When Sn2ZrPb3O9 in P4mm (with the lattice vectors of Pb3ZrTi2O9) is calculated with DFT (PBEsol) (remark: doubtful: the result may have an error that comes from the set-up or the analysis), the avg. 1NN shell distance (Sn site) is 1.995 Å.